Computed values

Calculations on gaseous TiCl3(OiPr) with PBE0-D3(BJ) yield a r(Ti-Cl) between the central atom and the ligand of 2.191 angstrom, a r(Ti-O) between the central atom and the ligand of 1.715 angstrom, an intrinsic atomic orbital charge on the central Ti of 1.26 e and a central-atom Ti charge from Bader charge analysis of 2.14 e.
With ωB97X-D3(BJ), we obtain for the transition state for the insertion reaction TiCl4 + SiCl2 → Ti(SiCl3)Cl3 in the gas phase (on the S = 0 spin surface) a Ti-Cl distance (breaking bond) of 2.18 angstrom, a MBO of the breaking Ti–Cl bond of 1.10, a Ti-Si distance (forming bond) of 4.00 angstrom, a forming-bond Ti-Si Mayer BO of 0.00, a Si-Cl distance (forming bond) of 3.09 angstrom and a forming-bond Si-Cl Mayer BO of 0.10.
With ωB97X-D3(BJ), we obtain for the ligand-exchange pathway from Ti(CH3)Cl3 + AlH3 to TiH(CH3)Cl2 + AlH2Cl in the gas phase a distance between the Ti and Cl atoms of the reacting bond in the first reactant of 2.17 angstrom, a Mayer bond order of the reacting Ti-Cl bond in the first reactant of 1.15, a Hirshfeld charge q_Ti in reactant 1 of 0.45 e, a second reactant's reacting Al–H bond length of 1.59 angstrom, an Al-H Mayer BO (reacting bond, reactant 2) of 0.95 and a net atomic charge of Al in the second reactant from Hirshfeld analysis of 0.49 e.
With ωB97X-D3(BJ), we obtain for gaseous TiCl2(NMe2) (name: dichloro(dimethylamido)titanium) a central atom–ligand distance d(Ti–Cl) of 2.232 angstrom, a r(Ti-N) of 1.854 angstrom, an angle Cl-Ti-Cl of 125 degrees and a Cl-Ti-N bond angle of 118 degrees.
With ωB97X-D3(BJ), we obtain for the transition state of the gas-phase protolysis TiCpCl3 + CH3OH → Ti(CH3O)CpCl2 + HCl (on the S = 0 spin surface) a Ti-Cl distance (breaking bond) of 3.15 angstrom, a MBO of the breaking Ti–Cl bond of 0.32, a H-O distance (breaking bond) of 1.14 angstrom, a MBO of the breaking H–O bond of 0.51, a Ti-O distance (forming bond) of 1.97 angstrom and a forming-bond Ti-O Mayer BO of 0.65.